We ran DFT-LDA on triclinic YPSe4 (P-1) (remark: doubtful) and found that its hole mass (harmonic mean over directions) is 1.148 m_e. When tetragonal Al3PAs2 (I-4m2) ((001)-plane biaxial strain: -1%) is calculated with SG4, the energy relative to the unstrained cell is 1.611 meV/atom and the mean in-plane stress, positive in tension is -1.152 GPa. We ran r2SCAN meta-GGA on orthorhombic ZrRuIrAl (Imm2) and found that its volume is 15 Å³/atom. When monoclinic CdZn3Se2Te2 (Cm) ((001)-plane biaxial strain: +3.6%) is calculated with HSE06 hybrid DFT, the calculated smallest direct gap is 1.295 eV, the energy relative to the unstrained cell is 16.18 meV/atom and the mean in-plane stress, positive in tension is 2.544 GPa.